DFT results

crystal; symmetry; case; method; min. optical phonon freq. at Γ (imag. as negative) [1/cm]
monoclinic KLiSnS₂; #12; at p = 3 GPa; PET-MAD-S 1.6+D3(BJ) (machine-learned potential); 30.91